Simulation summary

Calculations on orthorhombic perovskite samarium nickelate with r2SCAN+U yield a closest Ni–O contact distance of 1.94 Å and a closest Sm–O contact distance of 2.32 Å.

Calculations on Tl2TeI2Br4 (I4/m) with r2SCAN+rVV10 yield a closest Te–Br contact distance of 2.71 Å, a closest Te–I contact distance of 2.94 Å and a closest Tl–Br contact distance of 3.48 Å.

With r2SCAN+U shifted to the HSE06 gap, we obtain for UGeMoO6 (P42nm) a computed onset energy in excess of the band gap Eg of 0.49 eV, a direct optical absorption onset E_onset at 10 μm⁻¹ of 2.79 eV, a direct contribution to the absorption coefficient at 589 nm of 0.00 per μm and an ideal solar conversion efficiency of a 0.5 micron thick PV cell without phonon-assisted absorption of 11.2 %.

With r2SCAN+rVV10, we obtain for C32H28N6NiO4 (P-1) a magnetization M of 0.03 μB/atom.

With DFT (r2SCAN), we obtain for SrIr2GaSn (P4/nmm) a bare intraband plasma frequency ħω_p of 3.81 eV, a lowest principal unscreened plasma frequency of 3.13 eV, a lowest volume plasmon energy Ep of 13.33 eV, a plasmonic quality factor −ε1/ε2 at 633 nm of 0.12, a solar absorptivity of the opaque material of 42 % and a visible light transmittance of a 10 nm film of 25 %.

With DFT (r2SCAN), we obtain for MgGaF5 (P2_12_12_1) a bulk elastic modulus of 74 GPa.

With DFT (r2SCAN), we obtain for Mn3Rh3Se8 (R-3m) a ρλ figure of merit along the worst transport axis of 87.2 ×10⁻¹⁶ Ω m² and a transport spin polarization of 100 %.

Calculations on Ni6GaSi (P4/mmm) with DFT (r2SCAN) yield a bare intraband plasma frequency ħω_p of 2.69 eV, a lowest principal unscreened plasma frequency of 2.57 eV, a lowest volume plasmon energy Ep of 19.08 eV, a plasmonic quality factor −ε1/ε2 at 633 nm of 0.51, a solar absorptivity of the opaque material of 32 % and a visible light transmittance of a 10 nm film of 18 %.

With r2SCAN+rVV10, we obtain for Ta5S8 (C2/m) a DOS at the Fermi level of 0.19 per eV per atom.

With DFT (r2SCAN), we obtain for Na3MnCr3Se8 (R-3m) a mean atomic spin moment of manganese including its induced spin density of 3 μB and a mean atomic spin moment of chromium including its induced spin density of 3 μB.

Calculations on Mg2Pt4Al3 (Cmce) with DFT (r2SCAN) yield a per-atom electron population of the occupied Pt(5d) states of 9.2, an occupied Pt 5d band center relative to the Fermi level of -3.83 eV, a per-atom electron population of the occupied Al(3p) states of 2.4 and an occupied Al 3p band center relative to the Fermi level of -4.17 eV.

With DFT (r2SCAN), we obtain for Ca2Ir3PtSi4 (P-4m2) a Bader partial charge averaged over Ca sites of 1.42 e, a Bader partial charge averaged over Ir sites of -1.95 e, a Bader partial charge averaged over Pt sites of -1.28 e and a Bader partial charge averaged over Si sites of 1.07 e.